Calculated properties

borophosphosilicate glass with three B and two P to 14 Si (modelled as Si28B6P4O75), reaction P=O + HCl → P(Cl)-OH of one molecule with one P=O bond, at one 1.45 Å bond picked as typical, with the attacked P bonded to O at 1.45, O at 1.57, O at 1.57 and O at 1.58 Å, and the double bond's O to 1 P, in the product
functional: r2SCAN+rVV10
remark: the glass is a bond-switching model
d(P_attacked–O_double bond): 1.63 angstrom
r(P_attacked–Cl_molecule): 2.09 angstrom
separation between the incoming molecule's Cl and the transferred H: 2.52 angstrom
interatomic separation of the double bond's O and the transferred H: 0.97 angstrom